Simulation summary

* TaWSi2 (P4/mmm): DFT-PBEsol average volume per atom 16.1 A^3/atom